First-principles data

crystal, case, method, remark, elastic constant C11 [GPa], elastic constant C22 [GPa], elastic constant C33 [GPa], elastic constant C23 [GPa], elastic constant C13 [GPa], elastic constant C12 [GPa]
polar Pca2₁ HfO2 with cation-site fractions of 3.12% Sr and 3.12% Mo, "σ = 0, Hf30SrMoO64 SQS (one configuration), monodomain, direction 1 = longest axis, direction 3 = +P defined from the fluorite structure", r2SCAN meta-GGA, not checked against measurements, 311, 388, 380, 125, 88, 118